Simulation summary

Crystal  Space group  Functional  Result
KPuGeO5  C2/c  r²SCAN+U  mean Bader basin volume (K) 18.7 Å³; mean Bader basin volume (Pu) 14.9 Å³; mean Bader basin volume (Ge) 8.3 Å³; mean Bader basin volume (O) 16.5 Å³
Gd(SO4)(OH)  P2_1/c  r2SCAN meta-GGA  mean Bader basin volume (Gd) 14.1 Å³; mean Bader basin volume (H) 2.2 Å³; mean Bader basin volume (S) 3.3 Å³; mean Bader basin volume (O) 13.6 Å³
vanadium molybdenum nitride (VMoN2)  P6_3/mmc  r2SCAN meta-GGA  mean Bader basin volume (V) 8.2 Å³; mean Bader basin volume (Mo) 10.6 Å³; mean Bader basin volume (N) 9.6 Å³
SrYCu10  Pmmm  r2SCAN meta-GGA  mean Bader basin volume (Sr) 17.4 Å³; mean Bader basin volume (Y) 15.2 Å³; mean Bader basin volume (Cu) 14.8 Å³